Calculated properties

formula; symmetry; system; functional; remark; result; expt.
Heusler InMnNi2; -; (110) facet, 8.6 Å film; PBE; -; "near-Fermi-level density of states (DOS, window half-width ≈ 0.2 eV) 0.662 states/eV per atom; electron spin polarization in an energy window around E_F -23.45 %; largest on-site spin moment 3.721 μB"; -
orthorhombic titanium monosilicide (TiSi); Cmmm, #65; (100) facet, 3.6 Å film; rVV10; -; near-Fermi-level density of states (DOS, window half-width ≈ 0.2 eV) 1.404 states/eV per atom; -
SrNiO2; Cmcm; (001) surface, 3.7 Å film; PBEsol; -; "near-Fermi-level density of states (DOS, window half-width ≈ 0.2 eV) 0.742 states/eV per atom; electron spin polarization in an energy window around E_F -95.29 %; largest on-site spin moment 0.700 μB"; -
SnGe; P-3m1; -; PBE; -; near-Fermi-level density of states (DOS, window half-width ≈ 0.2 eV) 0.239 states/eV per atom; -
tetragonal AuNa2; I4/mcm, #140; (100) facet, 14.8 Å film; r2SCAN+SOC; doubtful; near-Fermi-level density of states (DOS, window half-width ≈ 0.2 eV) 0.309 states/eV per atom; -
monoclinic WTaSi4; C2/m, #12; -; PBEsol; -; near-Fermi-level density of states (DOS, window half-width ≈ 0.2 eV) 0.239 states/eV per atom; -
dhcp cobalt metal; P6_3/mmc, #194; -; PBE; -; "near-Fermi-level density of states (DOS, window half-width ≈ 0.2 eV) 0.930 states/eV per atom; mean Fermi speed 3.195 10⁵ m/s; electron spin polarization in an energy window around E_F -67.26 %; largest on-site spin moment 1.653 μB"; Co (phase not stated): ordered moment = 1.71 μB (for Co, net of 3d and 4s parts, neutron diffraction)
tetragonal PdPtSi; I-4m2, #119; (100) facet, 10.2 Å film; PBEsol; -; near-Fermi-level density of states (DOS, window half-width ≈ 0.2 eV) 0.366 states/eV per atom; -
L12 FeNi3; -; (111) facet, 8.2 Å film; PBE; -; "near-Fermi-level density of states (DOS, window half-width ≈ 0.2 eV) 0.873 states/eV per atom; largest on-site spin moment 2.954 μB"; -
TiVC2; P4/mmm; (110) surface, 12.6 Å film; PBE; -; near-Fermi-level density of states (DOS, window half-width ≈ 0.2 eV) 0.358 states/eV per atom; -
tetragonal GaMnNi2; I4/mmm, #139; (100) facet, 3.7 Å film; LDA; -; "near-Fermi-level density of states (DOS, window half-width ≈ 0.2 eV) 0.578 states/eV per atom; electron spin polarization in an energy window around E_F -5.87 %; largest on-site spin moment 4.203 μB"; -
rhombohedral CdSnTe2; R-3m, #166; -; PBE; -; "near-Fermi-level density of states (DOS, window half-width ≈ 0.2 eV) 0.273 states/eV per atom; mean Fermi speed 6.822 10⁵ m/s"; -